Calculated properties

Co-for-Si substitution at the Si-terminated CoSi2(111)/N-terminated TaN(0001) (WC-type) CSL interface, Γ = 1/0.86 nm⁻² (antisite atoms), 7:12 surface-cell registry, azimuthal rotation 10.9°, TaN strained -2.2% and -2.2%; DFT-r2SCAN (remark: not checked against measurements; an idealized interface, with no sites tried inside the TaN; a lower structure may exist; the clean interface may be only metastable; the antisite atom relaxes over 1 Å off that site); solute segregation energy to the energetically preferred site from a substitutional site in bulk CoSi2 (negative if bound): -0.46 eV
the gas-phase reaction Zr(MeCp)2Me(OMe) + NH3 → Zr(MeCp)2(NH2)(OMe) + CH4; transition-state theory on PBE0-D3(BJ) (remark: not checked against measurements; the barrier from the reactants' complex may be much higher); log10 of the pseudo-first-order rate constant in s⁻¹ at 100 Pa of co-reactant and 200 °C: -7.5; log10 of the pseudo-first-order rate constant in s⁻¹ at 100 Pa of co-reactant and 300 °C: -5.8; log10 of the pseudo-first-order rate constant in s⁻¹ at 100 Pa of co-reactant and 400 °C: -4.6
polar orthorhombic Pca21 phase of ZrO2 in which yttrium replaces 6.25% of the cations, filling consecutive cation planes normal to c one at a time, and 1.56% of the oxygen atoms are removed for charge balance, fully relaxed Zr30Y2O63 supercell; r2SCAN+rVV10; tr(ε^S)/3 (static, relative): 28.1; mean optical dielectric constant: 4.97; static dielectric constant along the long a axis at fixed strain: 21.7; ε_22^S (static): 28.7; κ along the polar axis c (static, fixed strain): 34.1
pair of neutral Fe and Cd atoms in vacuum, most stable electronic state found, E = 0 for the dissociated atoms; scalar-relativistic r2SCAN (remark: not checked against measurements); V(r = 1.3 Å): 40.98 eV; V(r = 1.4 Å): 27.25 eV; V(r = 1.5 Å): 17.96 eV; V(r = 1.6 Å): 11.73 eV; V(r = 1.8 Å): 4.646 eV; V(r = 2 Å): 1.515 eV